Calculated properties

Q: What does DFT (r2SCAN) give for Mo<sub>6</sub>WNb [P4/mmm, #123]?
A: The ρλ along the worst axis is 10.7 ×10⁻¹⁶ Ω m².

Task: estimate the DFT (r2SCAN) result for Pd<sub>4</sub>NiW [C2/c, #15].
Answer: ρλ along the worst axis 20.5 ×10⁻¹⁶ Ω m² and spin polarization of the current 4 %

Task: estimate the DFT (r2SCAN) result for BiAu<sub>10</sub>Ca [Pmmm, #47].
Answer: ρλ along the worst axis 24.0 ×10⁻¹⁶ Ω m²

Q: What does DFT (r2SCAN) give for Ni<sub>4</sub>CaAs<sub>3</sub> [P4/mmm, #123]?
A: The ρλ along the worst axis is 13.9 ×10⁻¹⁶ Ω m².

Task: estimate the DFT (r2SCAN) result for AlSc<sub>2</sub>Ge<sub>2</sub> [P4/mbm, #127].
Answer: ρλ along the worst axis 26.4 ×10⁻¹⁶ Ω m²

Q: What does DFT (r2SCAN) give for TaPt2 [Cmcm]?
A: The ρλ along the worst axis is 18.7 ×10⁻¹⁶ Ω m².

Task: estimate the DFT (r2SCAN) result for Sc2MnSnC [P4/mmm].
Answer: ρλ along the worst axis 67.1 ×10⁻¹⁶ Ω m²

Task: estimate the DFT (r2SCAN) result for Al<sub>5</sub>Ca [P6/mmm, #191].
Answer: ρλ along the worst axis 13.1 ×10⁻¹⁶ Ω m²

Q: What does DFT (r2SCAN) give for VH<sub>2</sub> [I4/mmm, #139]?
A: The ρλ along the worst axis is 13.7 ×10⁻¹⁶ Ω m².

Task: estimate the DFT (r2SCAN) result for YFe4Si [Cmmm].
Answer: ρλ along the worst axis 42.9 ×10⁻¹⁶ Ω m²

Task: estimate the r2SCAN+U result for RuCuSrO<sub>5</sub> [C2/c, #15].
Answer: ρλ along the worst axis 58.9 ×10⁻¹⁶ Ω m² and spin polarization of the current 100 %

Q: What does DFT (r2SCAN) give for Sc8CAs3Se4 [R-3m]?
A: The ρλ along the worst axis is 23.2 ×10⁻¹⁶ Ω m².

Q: What does DFT (r2SCAN) give for TaTiC<sub>2</sub> [R-3m, #166]?
A: The ρλ along the worst axis is 9.96 ×10⁻¹⁶ Ω m².

Q: What does DFT (r2SCAN) give for ordered Ba<sub>0.75</sub>Sr<sub>0.25</sub>Ag [Pm, #6]?
A: The ρλ along the worst axis is 33.6 ×10⁻¹⁶ Ω m².

Task: estimate the DFT (r2SCAN) result for Zn<sub>3</sub>RhLa<sub>2</sub> [Pmm2, #25].
Answer: ρλ along the worst axis 18.3 ×10⁻¹⁶ Ω m²

Task: estimate the DFT (r2SCAN) result for Zn<sub>2</sub>Sr [P6<sub>3</sub>/mmc, #194].
Answer: ρλ along the worst axis 19.9 ×10⁻¹⁶ Ω m²